{"compound": "clean rutile-TiO2(110) slab", "system": "surface Ti atom (bonded to 4 O, and to 2 F of the adsorbate; 1.2 Å below the adsorbate-free surface's top heavy atom; Ti-O 1.78 to 2.08 Å, Ti-adsorbate F 1.98 to 2.06 Å) beside reacted MoF6 (split into F4MoO (with O from the slab, on O and Ti) and 2 × F (on Ti)), θ = 0.87 nm⁻²", "method": "PBEsol ΔSCF on r2SCAN+rVV10 geometries", "remark": "its lab check passed, but had no case like this; its calibration, in a metal, may not carry over; other products may be lower; less sure for a transition metal in a compound", "Ti 2p3/2 core-level binding energy (CLBE, from the surface's pre-adsorption vacuum level, aligned to one measured peak) [eV]": 463.26}
{"compound": "decomposition step of surface-bound cyclic C(CH2CH2)CHCHCHCH to cyclic C(CH2CH)CHCHCHCH plus adsorbed H on Ir(100)", "method": "rev-vdW-DF2", "remark": "not checked against measurements", "reaction energy with each species adsorbed separately [eV]": -0.50}
{"compound": "amorphous InGaZnO_x (In/Ga/Zn molar ratio 2/1/3)", "system": "90 O atoms, defect-free, melt-quenched sample 4", "method": "r2SCAN with semicore states", "remark": "such values missed their lab check; a learned potential made the glass", "mean absolute C_Q(¹⁷O) (all sites) [MHz]": 3.14, "mean oxygen-17 quadrupolar coupling magnitude C_Q for the 28 atoms with 3 metal nearest neighbours [MHz]": 4.44, "mean oxygen-17 quadrupolar coupling magnitude C_Q for the 59 atoms with 4 metal nearest neighbours [MHz]": 2.59, "mean oxygen-17 quadrupolar coupling magnitude C_Q for the 3 atoms with 5 metal nearest neighbours [MHz]": 2.03}
{"compound": "gas-phase oxidative-addition pathway from RhCl(PF3) + GeH4 to RhH(GeH3)Cl(PF3)", "method": "PW6B95-D3(BJ)//ωB97X-D3(BJ)", "remark": "the same calculation in ωB97M-V missed its lab check on transition metals' reaction enthalpies", "H(products) − H(reactants) at 298 K [kJ mol⁻¹]": -168.8}
{"compound": "α-Al2O3(0001) hydroxylated to 15.3 bridging OH/nm²", "system": "reaction O-H* + (O)2SiCl2* → (O)3SiCl* + HCl (later ligand exchange; following O-H* + SiCl4 → O-SiCl3* + HCl and then O-H* + O-SiCl3* → (O)2SiCl2* + HCl; the grafted Si is bonded to two O of the surface), lateral cell size 1.37 nm²", "method": "HSE06-D3(BJ)//r2SCAN+rVV10", "remark": "r2SCAN+rVV10 missed its lab check on barriers", "activation energy E_a [eV]": 0.39, "backward activation energy from the adsorbed product complex [eV]": 0.22, "largest energy rise from any state to any later state along the reaction coordinate, including product desorption [eV]": 0.65}
{"compound": "HfO2 (polar orthorhombic Pca2₁) doped with Y on 12.5% of the cation sublattice and charge-balanced by vacancies on 3.12% of O sites", "system": "0% biaxial strain relative to the polar phase's (111) plane, lowest-energy orientation for this phase, one Hf28Y4O62 SQS cell", "method": "r2SCAN+rVV10", "cell volume per cation [Å3]": 33.92, "half the trace of the in-plane stress tensor (tensile positive) [GPa]": 0.5}
{"compound": "gaseous Te(NHMe)(NEtMe)", "system": "name: (ethylmethylamido)(methylamido)tellurium", "method": "binary-encounter-Bethe (BEB) theory on Hartree-Fock orbitals with an ωB97M-V threshold", "remark": "not checked against measurements", "total electron impact ionisation cross-section at 50 eV [Å²]": 19.3, "total electron impact ionisation cross-section at 70 eV [Å²]": 20.2, "total electron impact ionisation cross-section at 100 eV [Å²]": 19.5, "total electron impact ionisation cross-section at 200 eV [Å²]": 15.2, "total electron impact ionisation cross-section at 500 eV [Å²]": 8.82, "total electron impact ionisation cross-section at 1000 eV [Å²]": 5.32}
{"compound": "Be-doped antipolar orthorhombic Pbca ZrO2 with 3.12% Be on the cation sites and 1.56% charge-compensating O vacancies on the O sites", "system": "-2% biaxial strain relative to the polar phase's (111) plane, lowest-energy orientation for this phase, one Zr31BeO63 SQS cell", "method": "DFT (PBEsol)", "remark": "not checked against measurements", "relative energy (polar Pca2_1 film = 0) [meV per formula unit]": -25.6}
{"compound": "GaAs(110):OH,H (one OH per top Ga, one H per top As)", "system": "etch step *AsH + HI(g) → I (on 1 Ga) + *AsH-H (HI splitting its H-I bond), A = 1.35 nm² per surface cell", "method": "r2SCAN+rVV10", "remark": "the saddle covers only a later part of the step; the surface is metastable, as it has a lower form", "TS Bader partial charge on the reacting Ga atom [e]": 0.76, "TS Bader partial charge on the reacting As atom [e]": -0.17, "TS Bader partial charge on the reacting I atom [e]": 0.08, "TS Bader partial charge on the reacting H atom [e]": -0.06}
{"compound": "hexagonal La2O3", "space_group": "P-3m1", "system": "Y on La's site next to interstitial O, in its lowest form at each charge", "method": "DD-r2SCAN", "remark": "not checked against measurements", "ΔV_rel (q = +2, E_F = E_V) [Å3]": 15.0, "relaxation volume (charge state +2, electron reservoir at the CBM) [Å3]": 16.0, "slope of defect formation energy vs. (001) biaxial tensile strain, charge state +2, Fermi level at VBM [meV/%]": -106, "dE_f/dε for uniaxial stress ∥ [100] (ε > 0 in tension, q = +2, E_F = E_VBM, min. over orientations) [meV/%]": -42, "max. dE_f/dε over orientations (uniaxial stress ∥ [100], tensile ε > 0, q = +2, E_F = E_VBM) [meV/%]": -10}
{"compound": "dissociation of adsorbed AlH(CH3)2 into adsorbed AlH(CH3) and CH3 on Al-terminated Al3Ti(110) with 10.0 preadsorbed Cl atoms per nm²", "system": "lateral cell area: 1.4 nm²", "method": "optB88-vdW//rev-vdW-DF2", "remark": "the same calculation in rev-vdW-DF2 missed its lab check on clean surfaces' barriers; the layer has a lower arrangement that the search missed; the surface itself rearranges; may include a further rebuilding of the surface; only an estimate, as no saddle converged; it binds differently on the clean surface; the clean surface's value is doubtful", "transition-state destabilization relative to the clean surface, both energies referenced to the gas (positive = less stable) [eV]": 0.92}
{"compound": "amorphous indium-zinc oxide (1:3 In:Zn)", "system": "O atom (bonded to 1 In and 3 Zn; 3.95 Å from the defect) at an O vacancy holding two H (charge +2; as one H on metal and a hydroxyl; the missing O was bonded to 3 In and 1 Zn; nearest metals Zn at 1.7 Å, In at 2.0 Å, In at 2.6 Å, In at 3.0 Å and In at 3.6 Å)", "method": "r2SCAN meta-GGA", "remark": "such values missed their lab check; a learned potential made the glass", "oxygen-17 quadrupolar coupling C_Q [MHz]": -0.65, "quadrupole asymmetry parameter η": 0.42}